Simulation summary

PBEsol run on hydroxylated (101) face of α-cristobalite SiO2 with 4.9 OH nm⁻² present as single silanols, band of the O-H stretch of OH bonded to Hf and Si (one mode per cell) at the reacting site after the step Hf-O-H* + SiH(NMe2)3 → Hf-O-SiH(NMe2)2* + HNMe2 (earlier: HfCl4 binds at O-H and loses Cl as HCl, then H2O replaces the grafted group's Cl with OH, releasing HCl (three times)), supercell cross-section 1.6 nm² (remark: not checked against measurements; the product may have lower forms; rough, from few k-points) finished: infrared intensity per cell, sum of the two in-plane polarizations = 160 km/mol
r2SCAN run on amorphous oxide of In and Zn in the atomic ratio 2:1, O atom (bonded to 4 In at 2.12 to 2.55 Å), defect-free quenched configuration #6 (remark: such values missed their lab check; a learned potential made the glass) finished: ¹⁷O quadrupole coupling constant (C_Q) = 2.02 MHz, EFG tensor asymmetry = 0.57
rev-vdW-DF2 run on a-HfO2 (6.7 OH/nm²), band of the antisymmetric Hf-O stretch of O bonded to three Hf (mixed with the skeletal bend at Hf bonded to two Cl and four O; Hf-O stretch of O bonded to two Hf; one mode per cell) at the reacting site after the step O-H* + O-HfCl3* → (O)2HfCl2* + HCl (earlier: HfCl4 binds at O-H and loses Cl as HCl), supercell cross-section 1.2 nm² (remark: such values missed their lab check in r2SCAN+rVV10; one small patch, and a learned potential made the glass; the product may have lower forms) finished: harmonic normal-mode frequency = 719 cm^-1
r2SCAN-D4/SMD//B3LYP-D4 with 12 explicit outer waters run on the aqueous equilibrium [Cr(CH3N5)(OH)(H2O)4]²⁺ + CH2N5⁻ ⇌ [Cr(CH3N5)2(OH)2(H2O)2]⁺ + H2O, ligand, in any protonation state: 5-aminotetrazolate (remark: the same calculation in ωB97M-V/SMD missed its lab check; the method's mean absolute error on like measurements is 2.9 log units) finished: log10 of the complex formation constant at 25 °C = 6.2
PBEsol ΔSCF on r2SCAN+rVV10 geometries run on β-Si3N4(0001) termination carrying 6.0 NH2 + 6.0 NH per nm², N atom (in C2H10N3Si; bonded to 2 H and N) of the adsorbed product of the step N-SiH(NMe2)2* + N2H4 → N-SiH(NMe2)(NHNH2)* + HNMe2 (earlier: SiH(NMe2)3 binds at N-H and loses NMe2 as HNMe2), θ = 0.67 nm⁻² (remark: not checked against measurements; the product may have lower forms) finished: N 1s CLS vs. the N site with 2 H and one N as bonded neighbors in gas-phase N2H4 = -2.26 eV
HSE06 + one-dimensional multiphonon theory run on α-Al2O3 (space group R-3c), interstitial Mo, net spin 1 μB at charge +1 and 0 μB at charge 0 (remark: other routes probably dominate; depends on where the coupling is taken; such values missed their lab check badly, and real capture can be far faster) finished: direct nonradiative multiphonon electron capture cross section at T = 300 K, initial charge state +1 = 1.8e-17 cm², direct nonradiative multiphonon electron capture cross section at T = 150 K, initial charge state +1 = 3.1e-17 cm², direct nonradiative multiphonon electron capture cross section at T = 450 K, initial charge state +1 = 1.7e-17 cm², direct multiphonon electron capture coefficient at 300 K for the defect in charge state +1 = 3.5e-10 cm³/s, apparent activation energy for thermally activated electron capture, from σn(T) near 300 K, capture at charge +1 = -0.01 eV
r2SCAN run on V2N (space group P-31m), substitutional Sb on the vanadium site (remark: not checked against measurements) finished: Sb impurity formation energy, referenced to bulk Sb and bulk V = 5.21 eV
r2SCAN+rVV10 run on parallel bilayer of WSi2N4 in AbBcBbA AbBcBbA stacking, compressed along the stacking direction at 4 GPa, stacking written bottom first, anions in caps (remark: not checked against measurements) finished: energy (enthalpy) relative to AbBcBbA BcCaCcB stacking = 145.03 meV per unit cell, van der Waals gap (distance between facing atomic planes) = 3.153 angstrom
rev-vdW-DF2 on r2SCAN+rVV10 geometries run on glassy GeS2, reaction Ge-S + HCl → Ge-Cl + H-S of one molecule with one Ge-S bond, 3-bond average, typical sites (remark: the same calculation in r2SCAN+rVV10 missed its lab check on reaction energies; a learned potential made the glass) finished: energy of reaction from the separated gas molecule and glass, negative when energetically favored = 0.00 eV
r2SCAN + one-dimensional multiphonon theory with HSE06 coupling run on baddeleyite (ZrO2), substitutional As on the O site, O site type: 3 × Zr at mean 2.09 Å, spin polarization 0 μB at q = +3 and 1 μB at q = +2, metastable minimum used for q = +3 (remark: it has rearranged away from the named sites; one charge is never the lowest (negative U); the host also self-traps holes; the repulsion is overstated; such values missed their lab check badly, and real capture can be far faster) finished: σp(T = 300 K) for direct multiphonon capture of a hole at a defect of charge +2 = 3.4e-21 cm²
r2SCAN run on NbAl3 (space group I4/mmm), vacancy-mediated W diffusion, starting from W_Al + V_Al, lowest-energy pair with W moved to the Nb site finished: Bader charge of W in the lowest-energy configuration = -2.74 e, local magnetic moment on W in the most stable configuration = 0 μ_B, defect relaxation volume in the ground state = -1.9 Å3, nearest tungsten-aluminum separation in the lowest-energy state = 2.63 angstrom, nearest tungsten-niobium separation in the lowest-energy state = 2.73 angstrom
harmonic transition-state theory on optB88-vdW//rev-vdW-DF2 run on reaction Ru(PhEt)(chd)* + O* → Ru(PhEt)* + cyclo[CH(O)CH2CH2CHCHCH]* on Ru(10-11), PhEt: ethylbenzene, chd: 1,3-cyclohexadiene (remark: the same calculation in rev-vdW-DF2 missed its lab check on barriers; a lower path, on which other bonds change too, may exist; the path's real top is probably higher; only an estimate, as no saddle converged) finished: log10 of the backward rate constant in site⁻¹ s⁻¹ at 300 °C and unit coverages = -42.0
PBEsol on HSE06 geometries run on wurtzite AlN (space group P63mc), Hf on Al's site next to Zr on Al's site, charge -1, spin 1/2, about Cs symmetry, nucleus: N with 3 Al at 1.87 to 1.88 Å, 1 Hf at 2.14 Å and 1 Zr at 2.67 Å, 2.67 Å from the atom with the most spin finished: a_iso(¹⁴N) = -0.32 MHz, axial part b of the ¹⁴N hyperfine interaction (A∥ = a_iso + 2b) = 1.53 MHz, ¹⁴N quadrupole coupling constant e²qQ/h = -1.02 MHz, integrated spin magnetization in the atom's Voronoi volume = 0.048 electrons
RPBE on rescaled PBEsol geometries run on Cu (space group Fm-3m), atomic silicon adsorbed on the (111) surface, Si at the square-microfacet, close-packed A step of an unreconstructed (557) surface (terraces 12.4 Å wide), one Si per 7.6 Å of step edge, with 2 Cu neighbours at the step foot, 2 at the step edge and 1 on the terrace (remark: not checked against measurements) finished: E − E(most stable terrace site) = -0.89 eV
ωB97X-D3(BJ) run on OAT transition state for Ru(CH2CHCHCH2)(CO)2 + N2O giving RuO(CH2CHCHCH2)(CO)2 + N2 in the gas phase, S = 0 pathway finished: breaking N–O bond length = 1.59 angstrom, Mayer bond order (MBO) of the N–O bond being broken = 0.61, interatomic distance R(Ru-O) of the incipient bond = 2.00 angstrom, Mayer bond order of the forming Ru-O bond = 0.68
r2SCAN run on amorphous indium gallium zinc oxide with an atomic ratio of In:Ga:Zn = 4:1:1, In atom (bonded to 6 O; 3.57 Å from the defect) at an O vacancy holding one H (charge +1; as H on metal; the missing O was bonded to 2 In, 1 Ga and 1 Zn; nearest metals Ga at 1.6 Å, Zn at 2.1 Å, In at 2.4 Å, In at 2.5 Å and Ga at 3.2 Å) (remark: such values missed their lab check, which had only other elements; a learned potential made the glass) finished: C_Q(¹¹⁵In) = -162 MHz, EFG tensor asymmetry = 0.67